Simulation summary

Task: estimate the PET-OMat-S (machine-learned potential) result for Ca₃In₂As₄ (C2/m, #12).
Answer: K_0 34 GPa